DFT results

low-density non-crystalline InGaZnO4 (mass density 4.75 g/cm³), Zn atom (neighbours O at 1.89, 1.93 and 2.01 Å; H at 1.72 Å; nearest metal Ga at 2.90 Å; 1.72 Å from the defect) at interstitial H (charge -1; as H on metal; nearest metals Zn at 1.7 Å, In at 2.2 Å, In at 2.2 Å, Ga at 2.9 Å and In at 3.3 Å)
functional: HSE06 ΔSCF on r²SCAN geometries
remark: not checked against measurements; a learned potential made the glass; usually not the lowest form at this charge; includes a lasting rearrangement of the glass; without the cell's charged background, about 0.2 eV higher per unit of positive charge
Zn 2p core-level shift (CLS) from the mean Zn binding energy in the pristine film: -0.63 eV